First-principles data

Within PBE+D3(BJ), HgCd$_{7}$S$_{6}$Te$_{2}$ in P3m1, no. 156 (+2% biaxial (0001) strain at constant perpendicular cell length) is found to have a total energy per atom referenced to zero strain of 8.539 meV per atom and a direction-averaged in-plane stress σ$_{ip}$ (positive for tension) of 2.414 GPa.